Computed values

Within MACE-MPA-0 (machine-learned potential), a (001)-oriented KNO$_2$ surface (space group P2$_1$/c) (16.8 Å film) is found to have a surface energy per unit area of 0.14 J/m².

a (10$\bar{1}$1)-oriented IrNi$_2$Sb$_6$ surface (space group P$\bar{3}$1m) (11.3 Å film) was studied in PBEsol, where its surface energy per unit area equals 0.98 J/m².

a (001)-oriented NiZnAs surface (space group P4/nmm) (16.6 Å film) was studied in OFR2 (remark: doubtful: it includes the strain energy of another functional's geometry), where its surface energy per unit area equals 1.01 J/m².

Within WC, a (11$\bar{2}$0)-oriented PdZnF$_6$ surface (space group R$\bar{3}$) (7.5 Å film) is found to have a surface energy per unit area of 0.76 J/m².

a (110)-oriented Rh$_5$Zn$_4$Si surface (space group P4/mmm) (6.2 Å film) was studied in r2SCAN, where its surface energy per unit area equals 1.86 J/m².

a (101)-oriented SrMnSb$_2$ surface (space group P4/nmm) (8.1 Å film) was studied in r2SCAN (remark: not the ground state; doubtful: it includes the strain energy of another functional's geometry), where its surface energy per unit area equals 0.68 J/m².

The (110) surface of Zr2Ti2N3 (space group C2/m) (9.0 Å film) was studied in PET-OMAD-S (machine-learned potential), where its surface energy per unit area equals 2.53 J/m².

Within MACE-MPA-0 (machine-learned potential), the (001) surface of Y2PbTe4 (space group C2/m) (6.8 Å film) is found to have a surface energy per unit area of 0.52 J/m².

Within r2SCAN, a (10$\bar{1}$0)-oriented CaAu$_2$In surface (space group P6$_3$/mmc) (8.1 Å film) is found to have a surface energy per unit area of 1.01 J/m².

Within PBEsol, a (100)-oriented Ti$_5$In$_2$Sb surface (space group I4/mmm) (6.2 Å film) is found to have a surface energy per unit area of 1.53 J/m².

Within vdW-DF2, a (110)-oriented Au$_2$Ag$_7$Ga$_2$ surface (space group C2/m) (13.9 Å film) (remark: doubtful: it includes the strain energy of another functional's geometry) is found to have a surface energy per unit area of 0.20 J/m².

a (11$\bar{2}$0)-oriented BaMgBiH surface (space group P3m1) (9.6 Å film) was studied in MS-PBEl (remark: doubtful: it includes the strain energy of another functional's geometry), where its surface energy per unit area equals 0.49 J/m².

a (010)-oriented La$_3$Rh$_2$In$_3$ surface (space group C2/m) (7.2 Å film) was studied in PBEsol, where its surface energy per unit area equals 1.18 J/m².

The (010) surface of Ga5P2AsSb2 (space group Imm2) (8.1 Å film) was studied in MACE-MPA-0 (machine-learned potential), where its surface energy per unit area equals 0.49 J/m².

a (110)-oriented half-Heusler ZrNiBi surface (8.8 Å film) was studied in r2SCAN, where its surface energy per unit area equals 0.89 J/m².

Within LDA, the (100) surface of SrSeO3 (space group P21/m) (4.2 Å film) (remark: doubtful: it includes the strain energy of another functional's geometry) is found to have a surface energy per unit area of 0.76 J/m².

a (010)-oriented BaMgF$_4$ surface (space group Cmc2$_1$) (7.3 Å film) was studied in HSE06, where its surface energy per unit area equals 0.30 J/m².

a (10$\bar{1}$1)-oriented BaZn$_2$Sb$_2$ surface (space group P$\bar{3}$m1) (10.5 Å film) was studied in PBEsol, where its surface energy per unit area equals 0.32 J/m².

Within HSE06, the (100) surface of CaRh2Ge2 (space group P4/nmm) (6.3 Å film) (remark: doubtful: it includes the strain energy of another functional's geometry) is found to have a surface energy per unit area of 1.22 J/m².

The (101) surface of Zr4AuAs (space group P4/mcc) (4.2 Å film) was studied in r2SCAN+SOC (remark: doubtful: it includes the strain energy of another functional's geometry), where its surface energy per unit area equals 1.58 J/m².

Within TM, a (100)-oriented BaMgBiF surface (space group P4/nmm) (13.9 Å film) (remark: doubtful: it includes the strain energy of another functional's geometry) is found to have a surface energy per unit area of 0.68 J/m².

Within LDA, a (001)-oriented MnP-type PtSi surface (11.8 Å film) (remark: doubtful: it includes the strain energy of another functional's geometry) is found to have a surface energy per unit area of 1.83 J/m².

a (11$\bar{2}$0)-oriented ScInS$_2$ surface (space group R$\bar{3}$m) (7.4 Å film) was studied in PBEsol, where its surface energy per unit area equals 0.65 J/m².

Within WC, a (110)-oriented MoNi$_2$Al surface (space group P4/mmm) (7.6 Å film) (remark: doubtful: it includes the strain energy of another functional's geometry) is found to have a surface energy per unit area of 2.29 J/m².

a (100)-oriented YRh$_2$Ga$_2$ surface (space group P4/nmm) (4.2 Å film) was studied in HSE06 (remark: doubtful: it includes the strain energy of another functional's geometry), where its surface energy per unit area equals 1.42 J/m².

a (010)-oriented Ba$_2$HgAsSb surface (space group P2$_1$/m) (9.4 Å film) was studied in PBEsol, where its surface energy per unit area equals 0.60 J/m².

a (110)-oriented Hf$_3$RuZn$_2$ surface (space group P4/mmm) (9.1 Å film) was studied in N12 (remark: doubtful: it includes the strain energy of another functional's geometry), where its surface energy per unit area equals 2.02 J/m².

Within r2SCAN, a (010)-oriented SrAuIn surface (space group Pnma) (7.1 Å film) is found to have a surface energy per unit area of 0.82 J/m².

a (010)-oriented Zr$_2$Ta$_2$MoC$_5$ surface (space group Imm2) (4.5 Å film) was studied in vdW-DF3-opt1 (remark: doubtful: it includes the strain energy of another functional's geometry), where its surface energy per unit area equals 1.90 J/m².

a (11$\bar{2}$0)-oriented CrMoCN surface (space group P3m1) (4.2 Å film) was studied in LDA (remark: doubtful: it includes the strain energy of another functional's geometry), where its surface energy per unit area equals 3.19 J/m².

Within r2SCAN, the (11-20) surface of TaNb2WC4 (space group R3m) (7.8 Å film) is found to have a surface energy per unit area of 3.08 J/m².

a (001)-oriented LaPdSn surface (space group Pnma) (4.0 Å film) was studied in optB88-vdW (remark: doubtful: it includes the strain energy of another functional's geometry), where its surface energy per unit area equals 1.22 J/m².